crystal, system, functional, result
the intermediate in the aqueous cleavage of the Ge-Si bond of Ge(SiH3)(OH)2-SiH3 (a cluster model of SiGe) by HF, "2 further explicit waters, etchant at 1 mol/L, direct path with no adduct; at this point: with the bond broken and a new group on the center", ωB97M-V/SMD//B3LYP-D4, central Ge atomic charge (IAO) 1.37 e; IAO-derived partial atomic charge on the Si being displaced -0.21 e; WBI of the newly formed Ge–F bond 0.60
fifth transition state in the aqueous cleavage of the Ge-Ge bond of Ge(OH)3-GeH3 (a cluster model of germanium) by water (helped by H3PO4), "3 further explicit waters, etchant at 1 mol/L, associative path; at this point: 2 H transfers", ωB97M-V/SMD//B3LYP-D4, central Ge atomic charge (IAO) 1.80 e; IAO-derived partial atomic charge on the Ge being displaced -0.20 e
second transition state in the aqueous cleavage of the Ge-Ge bond of GeH(OH)2-GeH3 (a cluster model of germanium) by acid hydrolysis with H3O⁺, "3 further explicit waters, etchant at 1 mol/L, direct path with no adduct; at this point: 2 H transfers", ωB97M-V/SMD//B3LYP-D4, central Ge atomic charge (IAO) 1.53 e; IAO-derived partial atomic charge on the Ge being displaced -0.30 e
second intermediate in the aqueous cleavage of the Ge-Ge bond of Ge(OH)F2-GeH3 (a cluster model of germanium) by OH⁻, "3 further explicit waters, etchant at 1 mol/L, associative path; at this point: with the bond broken and a new group on the center", ωB97M-V/SMD//B3LYP-D4, central Ge atomic charge (IAO) 1.89 e; IAO-derived partial atomic charge on the Ge being displaced -0.34 e